Computed values

[transition-state theory on r2SCAN+rVV10] low-k organosilicate glass (SiCOH) with a 2:3 CH3:Si ratio (Si27C18O45H54 supercell), reaction Si-O + HBr → Si-Br + H-O of one molecule with one Si-O bond, attack at the Si of one SiO4 unit, 1.62 Å bond taken as typical, leaving O shared by 2 Si with a bridging angle of 139° (remark: not checked against measurements; the glass is a bond-switching model; may be several orders of magnitude too high; rough, as the saddle's unstable mode wasn't resolved; no tunnelling or back reaction): log10 of the rate constant in s⁻¹ (once the molecule is beside the bond, 25 °C) = -15.6, log10 of the rate per bond in s⁻¹ (in equilibrium with the gas at 1 bar, 25 °C) = -17.1
[r²SCAN] non-crystalline In–Ga–Zn oxide with [In]:[Ga]:[Zn] = 4:1:1, O atom (bonded to 2 In and 1 Ga; 3.55 Å from the defect) at an O vacancy (charge +2; the missing O was bonded to 2 In and 1 Ga; nearest metals In at 2.1 Å, In at 2.2 Å, Ga at 2.2 Å, In at 3.2 Å and In at 3.9 Å) (remark: such values missed their lab check; a learned potential made the glass): quadrupole coupling C_Q of ¹⁷O = 4.78 MHz, field-gradient asymmetry η = 0.53
[rev-vdW-DF2 with HSE06 band edges] zinc-blende ZnSe (F-43m), Li on Zn's site, with the pure elements as reservoirs (remark: not checked against measurements): formation energy with Fermi level in mid gap = -0.48 eV, most stable charge with Fermi level in mid gap = -1 e
[ωB97M(2) with measured sublimation enthalpies] the reaction Mo(C6H6)2(g) + 3 (CH3)2NNH2(g) → Mo(s) + 3 CH3NCH2(g) + 9/2 C2H4(g) + 3 HCN(g) (remark: the same calculation in ωB97M-V missed its lab check): reaction enthalpy at 298 K = 3.81 eV
[r2SCAN+rVV10] β-Si3N4(0001) covered with NH2 (6.0 nm⁻²) and NH (6.0 nm⁻²), band of the scissor of NH2 bonded to Si (3 modes per cell) at the reacting site after the step N-H* + Hf(NMe2)4 → N-Hf(NMe2)3* + HNMe2, cell covering 1.5 square nanometres (remark: such values missed their lab check in r2SCAN+rVV10; the product may have lower forms): harmonic wavenumber of the band's lowest mode = 1537 cm-1, harmonic wavenumber of the band's highest mode = 1558 cm-1
[r2SCAN on r2SCAN+rVV10 geometries] amorphous SiBCN containing 8 atomic percent hydrogen (modeled as Si28B24N54C8H10), reaction B-C + H2 → B-H + H-C of one molecule with one B-C bond, local environment of one bond selected as typical: 1.61 Å long, 2 N and 1 C on the attacked B, 1 B and 3 Si on the outgoing C, whose other bonds lie at 102°, 110° and 132° to it (remark: the same calculation in r2SCAN+rVV10 missed its lab check on reaction energies; the glass is a bond-switching model; this glass's gap and easiest reactions may be those of defects): reaction energy (from the free gas and the empty glass, negative if favourable) = 0.30 eV
[r2SCAN+rVV10] one Cu atom on free-standing pristine graphene, at 6% biaxial tension, where it lands (remark: this method missed its lab check): distance from the sheet's mid-plane = 1.97 Å
[r²SCAN] diffusion of the Ni self-interstitial along the coincidence interface of NiAl(110) with bcc Ta(110), domain matching at 2:3 surface unit cells, 0° twist, Ta carrying strains of 0.1% and 0.1% (remark: this method missed its lab check; an idealized interface): migration barrier (along [001]) = 0.48 eV
[PBEsol + Landauer transport] P at the Σ5 (310)[001] symmetric tilt grain boundary in fcc Ir, interstitial, 1.07 solute atoms per nm² (remark: the same calculation in r2SCAN missed its lab check on pure metals' clean boundaries; may not be converged): specific resistance added to the clean boundary's = -0.019 fΩ m², specific resistance = 0.765 fΩ m², mean electron reflection probability = 61.2 %, Landauer conductance per area = 0.7992 ×10¹⁵ S/m²
[r2SCAN with semicore states] amorphous indium-gallium oxide (1:2 In:Ga), Ga atom (bonded to 4 O at 1.82 to 1.92 Å) (the higher in coupling of 2 such), pristine, quenched model 2 (remark: such values missed their lab check; a learned potential made the glass): quadrupole coupling C_Q of ⁷¹Ga = 22.1 MHz
[CCSD(T)//ωB97X-D3(BJ)] CuCl + AlH3 → CuH + AlH2Cl (gas-phase ligand exchange) (remark: not checked against measurements): reaction enthalpy at 298 K = -45.0 kJ/mol
[r2SCAN+rVV10] HfCl4 adsorbed on bare β-Ga2O3(010), coverage 0.73 per nm², intact (remark: the surface is metastable, as it has a lower form; at best metastable, as a reacted form is lower in r2SCAN+rVV10; a bond of the surface opens): deformation energy of the surface = 1.84 eV, deformation energy of the adsorbate = 2.92 eV, interaction energy of the deformed adsorbate and surface = -8.65 eV, nonlocal dispersion term of the adsorption energy = -0.56 eV, zero-point energy change on adsorption = 0.04 eV, highest harmonic wavenumber of the adsorbate = 391 cm-1
[RPBE//r2SCAN+rVV10] initially bare Cu(111), after adsorbing 6.1 Cl per nm², reaction HCl(g) → Cl(surface) + 1/2 H2(g), 0.66 nm² cell (remark: r2SCAN+rVV10 missed its lab check): mean reaction energy (from zero up to this coverage) = -0.58 eV
[DFT-LDA] GaN (wurtzite), B content 8.33% of cation sites, zero stress, one Ga44B4N48 special quasirandom structure (SQS), single-domain (remark: not checked against measurements): elastic constant C11 = 388 GPa, elastic constant C12 = 142 GPa, elastic constant C13 = 105 GPa, elastic constant C33 = 426 GPa, elastic constant C44 = 104 GPa
[PBEsol on HSE06 geometries] GeO2/Ge(001) stack, model's only O atom bonded to one Ge and one H in the amorphous GeO2 in a stack (remark: atoms' shifts narrowly missed their lab check; one small model of the interface): initial-state O 1s binding-energy shift (relative to the mean line inside the amorphous GeO2) = -0.28 eV
[rev-vdW-DF2 on r2SCAN+rVV10 geometries] vitreous Nb2O5, one H2 molecule, lowest-energy solute site in one amorphous cell, centred 2.59 Å from the nearest atom of the solute-free host, minimum solute–host separation r(H–O) = 2.38 Å (remark: not checked against measurements; a learned potential made the glass): solution energy (from the free gas, negative if bound) = -0.02 eV
[B2GP-PLYP-D3(BJ)//ωB97X-D3(BJ)] gaseous W(C2H4)(CO)4, name: tetracarbonyl(ethylene)tungsten (remark: not checked against measurements): vertical ionization energy = 8.02 eV, adiabatic ionization energy = 7.91 eV, vertical electron affinity = 1.06 eV, adiabatic electron affinity = 1.72 eV, anion vertical detachment energy = 2.23 eV
[PW6B95-D3(BJ)//ωB97X-D3(BJ)] gas-phase reaction of Al(CH3)3 with (CH3)3CNH2 to form Al((CH3)3CNH)(CH3)2 by proton transfer and CH4 elimination (remark: the same calculation in ωB97M-V missed its lab check on activation energies): activation enthalpy at 298 K (from separated reactants, singlet path) = 12.5 kJ/mol
[HSE] SiO2 on the polar faces of 4H-SiC, O atom (bonded to 1 H at 1.03 Å and 2 Si at 1.74 to 1.82 Å; 2.8 Å from the defect's centre; 1.0 Å into the amorphous SiO2 from the interface at the Si face (0001) of 4H-SiC) at interstitial H (charge +1; 3.8 Å into the amorphous SiO2 from the interface at the Si face (0001) of 4H-SiC) in a stack (remark: one small model of the interface; a bond of the stack has broken): intrinsic-atomic-orbital (IAO) charge of O (ground state) = -0.76 e
[rev-vdW-DF2] CH3 adlayer on the Si-terminated C49-TiSi2(021) surface (a < c < b), 1.36 nm² of surface per periodic cell: work function (0.7 per nm²) = 4.70 eV, mean Bader charge per adsorbate (0.7 per nm²) = -0.67 e, work function (3.7 per nm²) = 3.97 eV, mean Bader charge per adsorbate (3.7 per nm²) = -0.67 e, work function (5.2 per nm²) = 3.75 eV, mean Bader charge per adsorbate (5.2 per nm²) = -0.68 e
[HSE06 ΔSCF on r2SCAN+rVV10 geometries] hydroxylated monoclinic HfO2(-111), with 2.3 terminal OH and 2.3 bridging OH per nm², surface O atom (bonded to H and 2 Hf, and to Hf of the adsorbate; 0.5 Å below the adsorbate-free surface's top heavy atom) beside reacted HfBr4 (split into Br3Hf (on Hf and O) and Br (on Hf)), coverage 0.76 per nm² (remark: its lab check passed, but had no case like this; other products may be lower): core-level O 1s binding energy (from the vacuum level of the adsorbate-free surface, calibrated to one measured line) = 537.52 eV, core-level O 1s binding-energy shift (relative to the substrate's own line) = 2.32 eV
[HSE] O vacancy near the interface of monoclinic HfO2(001) on amorphous SiO2, d = 1.5 Å from interface 1 into the monoclinic HfO2 layer, site with 3 Hf nearest neighbours (remark: one site in one model; this method missed its lab check): effective correlation energy U (charge +1) = 0.59 eV, effective correlation energy U (charge 0) = 1.45 eV, effective correlation energy U (charge -1) = 0.46 eV
[r2SCAN+rVV10] single Mg atom on freestanding 1H-WSe2 monolayer with one Se vacancy in the top Se layer, at the transition state for crossing the sheet (remark: the top is a crossing of two electronic states): height above the sheet's mid-plane = -0.63 Å, Bader charge of Mg = 1.60 e, Hirshfeld moment of Mg = 0.10 μB, net spin moment = 2 μB, shortest Mg-Se distance = 2.31 Å, shortest Mg-W distance = 2.53 Å
[LAK on r2SCAN geometries] amorphous In2O3, O atom (bonded to 3 In; to 4 In without the defect; 2.42 Å from the defect) at an O vacancy holding two H (charge 0; as two H on metals; the missing O was bonded to 4 In; nearest metals In at 1.8 Å, In at 2.4 Å, In at 2.5 Å, In at 3.1 Å and In at 3.7 Å) (remark: such values missed their lab check; a learned potential made the glass): quadrupole coupling C_Q of ¹⁷O = 5.22 MHz
[r2SCAN with a full core hole] non-crystalline In–Ga–Zn oxide with [In]:[Ga]:[Zn] = 2:1:1, O atom (neighbours Ga at 1.84 Å (which has 4 O), In at 2.10 Å (5 O), In at 2.17 Å (5 O)), non-defective cell, melt-quench realization 1, spectrum broadened by 1 eV, photon energies calibrated using the experimental ZnO peak (remark: such values missed their lab check; a learned potential made the glass): onset of the O K-edge absorption (where the cross-section reaches 0.25 Mb) = 531.93 eV, centroid of the O K-edge absorption (over 528 to 548 eV) = 538.35 eV, peak energy of the O K-edge absorption (1st of 2 peaks) = 533.7 eV, peak energy of the O K-edge absorption (2nd of 2 peaks) = 539.7 eV
[r2SCAN + Landauer transport] Mn substituting for Si at the Σ11 (113)[1-10] symmetric tilt grain boundary in fluorite CoSi2, 1.07 solute atoms per nm² (remark: this method missed its lab check on pure metals' clean boundaries; what a magnetic solute adds depends strongly on the functional; may not be converged): specific resistance of one spin channel alone (spin up) = 3.00 fΩ m², specific resistance of one spin channel alone (spin down) = 3.49 fΩ m²
[r²SCAN] amorphous indium gallium oxide (2:1 In:Ga) with one O replaced by Cl, O site, d(O–In) = 2.08, 2.14, 2.15, 2.40 Å in the pristine structure (remark: a learned potential made the glass; not checked against measurements; one site in one model): reaction energy of filling the O vacancy (negative if favourable) (from ½Cl2, charge 0 when empty and +1 when filled, Fermi level at the conduction band minimum) = -1.53 eV, reaction energy of filling the O vacancy (negative if favourable) (from ½Cl2, charge +2 when empty and +1 when filled, Fermi level at the conduction band minimum) = -0.84 eV
[a collision-limit estimate on CCSD(T)//PBE0-D3(BJ)] the gas-phase reaction SbH2Br → SbH2 + Br (remark: not checked against measurements): log10 of an upper bound on the high-pressure rate constant in s⁻¹ (200 °C) = -12.6, log10 of an upper bound on the high-pressure rate constant in s⁻¹ (300 °C) = -7.7, log10 of an upper bound on the high-pressure rate constant in s⁻¹ (400 °C) = -4.2
[r²SCAN] amorphous In-Ga-Zn oxide (In:Ga:Zn = 1:3:2), Ga atom (bonded to 4 O; 3.81 Å from the defect) at an O vacancy (charge +2; the missing O was bonded to 1 In and 2 Ga; nearest metals Ga at 2.3 Å, In at 2.3 Å, Ga at 2.8 Å, Ga at 3.2 Å and Ga at 3.2 Å) (remark: not checked against measurements; a learned potential made the glass; without the cell's charged background, about 0.2 eV higher per unit of positive charge; with the core hole its sign may differ): initial-state Ga 1s binding-energy shift (relative to its element's mean in the defect-free film) = 0.38 eV, initial-state Ga 1s binding-energy shift (relative to the same atom without the defect) = 0.11 eV
[PBE0-D3(BJ)//ωB97X-D3(BJ)] the gas-phase dissociative ionization e⁻ + tBuCl → tBu + Cl⁺ + 2 e⁻, parent molecule: tert-butyl chloride: thermochemical threshold energy at 0 K = 16.44 eV
[transition-state theory on rev-vdW-DF2//r2SCAN+rVV10] bare W(110), reaction HfCl4 → HfCl3* + Cl* at a full inhibitor layer of butyl(dimethylamino)dimethylsilane (bound by SiMe2(nBu)(NMe2) → SiC8H20N* + ½ H2; 2.0 per nm²), less one molecule per cell,, 1.48 nm² cell, gas at 10 Pa (remark: not checked against measurements; from a constrained structure, not a true saddle; the rate leaves out the wait in a deeper state, so may be far too fast; the top may be a constrained point on the way into the layer; with estimated vibrations): log10 of the rate constant of the reaction from the adsorbed state in s⁻¹ (250 °C) = 10.4
[HISS] O interstitial near the SiO2/Si3N4 interface, 0.5 Å into the amorphous Si3N4 from interface 1, bonded to 2 Si at charge +1, bonded to 2 Si at charge -2, Fermi level at the VBM of amorphous Si3N4, against O2 molecules (remark: one site in one model; the defect moves or rebonds away from this site; its depth differs with its charge; not checked against measurements): formation energy (charge -1) = 0.96 eV